With r²SCAN on r²SCAN+rVV10 geometries, we obtain for a surface N atom (bonded to 2 H and Si, and to N of the adsorbate; level with the adsorbate-free surface's top heavy atom) beside intact adsorbed NH on NH2/NH-terminated β-Si3N4(0001) with 6.0 NH2 nm⁻² and 6.0 NH nm⁻² (at a coverage of 0.67/nm²) (remark: at best metastable, as a reacted form is lower) a Bader charge of N (ground state) of -1.10 e and a Bader charge of N (with the core hole, counting its charge) of -1.14 e. Calculations on Al substituting for Ga neighboring F substituting for N (Al_Ga–F_N) in wurtzite GaN (in the q = +2 charge state) with r2SCAN yield a Bader charge of N (mean over 3 atoms 2.3 Å from the defect's centre) of -1.82 e, a Bader charge of Ga (mean over 2 atoms 2.8 Å from the defect's centre) of 1.59 e, a Bader charge of Ga (one atom 2.9 Å from the defect's centre) of 1.59 e, a Bader charge of Ga (one atom 3.0 Å from the defect's centre) of 1.63 e, a Bader charge of N (one atom 3.1 Å from the defect's centre) of -1.60 e and a Bader charge of Ga (mean over 2 atoms 3.3 Å from the defect's centre) of 1.63 e. With r2SCAN, we obtain for an added N atom (bonded to 4 Hf at 2.09 to 2.33 Å; 4.3 Å into the monoclinic HfO2(010) from the electrode's outer plane) at N on O's site (4.3 Å into the monoclinic HfO2(010) from the electrode's outer plane) in a stack of monoclinic HfO2(010) between TiN(001) electrodes (remark: one small model of the interface; the stack has a lower, rebuilt form; includes a wider rearrangement of the stack) a Bader charge of N (ground state) of -1.78 e and a gain of electrons on the atom with a core hole (in the bands within about 1 eV of the Fermi level) of 0.00. With r²SCAN on r²SCAN+rVV10 geometries, we obtain for an N atom (bonded to 2 H and C) of gaseous isopropylamine (iPrNH2) (isolated-molecule calculation) a Bader charge of N (ground state) of -1.17 e and a Bader charge of N (with the core hole, counting its charge) of -1.17 e.